[rev-vdW-DF2] HCl adsorbed on a PtSi(011) slab (axes b < a < c), Si-terminated and precovered with 6.3 Cl per nm², 1.58 nm² surface supercell: adsorbate Cl–H bond length = 1.30 Å